DFT results

clean (010) face of orthorhombic NiSi (Pnma, shortest axis b), surface Ni atom (bonded to 4 Si, and to C and Al of the adsorbate; 0.3 Å above the adsorbate-free surface's top heavy atom) beside intact adsorbed AlMe2(OiPr), coverage = 0.44/nm2
functional: r²SCAN ΔSCF on r²SCAN+rVV10 geometries
remark: its lab check passed, but had no case like this; the thin slab distorts; the surface is metastable, as it has a lower form; its calibration, in a metal, may not carry over; at best metastable, as a reacted form is lower
BE(Ni 2p3/2) relative to the Fermi edge with single-line experimental calibration: 852.90 eV